Simulation summary

Within PBE, cubic zirconia (space group Fm-3m) is found to have a lowest optical phonon at the zone centre (negative if imaginary) of 221.5 cm⁻¹. w-boron nitride (+2% uniaxial strain along [0001]) was studied in r2SCAN, where its lowest optical phonon at the zone centre (negative if imaginary) equals 483.0 cm⁻¹ and its mean electronic relative permittivity equals 4.495. When unstrained BN (cubic) is measured, the electronic permittivity is 4.5 (polycrystal, 298 K, hot-pressed compact of crystallites, infrared reflectivity oscillator analysis). Within PET-MAD-S 1.6 (machine-learned potential), trigonal Al3PAsSb (space group P3m1) is found to have a lowest optical phonon at the zone centre (negative if imaginary) of 58.45 cm⁻¹. cubic tungsten trioxide (WO3) (space group Pm-3m) (-3% uniaxial strain along [110]) was studied in vdW-DF-C09, where its lowest optical phonon at the zone centre (negative if imaginary) equals -263.7 cm⁻¹. monoclinic Sn2Ge3Si3 (space group Cm) was studied in GFN1-xTB (tight binding), where its lowest optical phonon at the zone centre (negative if imaginary) equals 34.02 cm⁻¹. orthorhombic intermetallic Mn2PdNi5 (space group Pmmm) was studied in PET-OMat-S (machine-learned potential), where its lowest optical phonon at the zone centre (negative if imaginary) equals 130.5 cm⁻¹. Within PBE, gamma-molybdenum monocarbide (space group P-6m2) is found to have a lowest optical phonon at the zone centre (negative if imaginary) of 516.9 cm⁻¹. Within r2SCAN, normal spinel magnesium orthostannate is found to have a lowest optical phonon at the zone centre (negative if imaginary) of 156.5 cm⁻¹.